Simulation summary

DFT-PBEsol run on Cu3Nb2O8 in P-1, triclinic, Ge-on-Nb substitution, 1 out of 4 (remark: not the ground state) finished: substitution energy E_sub = 4.62 eV
DFT-PBEsol run on MgY2Pt3Ge4 in P-4m2, neutral Pt-on-Ge antisite (site 2 of 3), 30-atom cell finished: DOS near EF (about ±0.4 eV) = 0.437 states/eV per atom
DFT (r2SCAN) run on B8 AlP, Bi-on-Al substitution, 1 out of 24 finished: a = 3.615 Å, c-axis length = 5.805 Å, mean dopant-site bond length (CN = 6) = 2.719 Å, change in average atomic volume = 2.684 %
TM run on Cu3SbSe4 in I-42m, tetragonal, In-on-Sb substitution, 1 out of 4 finished: DOS near EF (about ±0.4 eV) = 0.419 states/eV per atom
PBEsol+DMFT run on Ti2RhCo5 in I4/mmm, tetragonal, neutral Rh vacancy, 32-atom simulation cell finished: largest local d moment surviving at long times in the paramagnet = 0.432 μ_B, max. instantaneous d moment = 1.612 μ_B
EAM (force field) run on CoPt4Ni4 in I4/mmm, tetragonal (remark: without LO-TO splitting) finished: highest Γ-point phonon frequency = 248 1/cm
PBEsol+DMFT run on Cr2Se3 in P-31c, trigonal, Co-on-Cr substitution (site 2 of 3), 1 out of 16 finished: largest local d moment surviving at long times in the paramagnet = 3.274 μ_B, max. instantaneous d moment = 3.501 μ_B
DFT-PBEsol run on K3TiNb2O9 in P-3m1, trigonal, neutral Ti antisite on the Nb site, 30 atoms per supercell, pure elements as reference finished: defect formation enthalpy ΔHf = 1.43 eV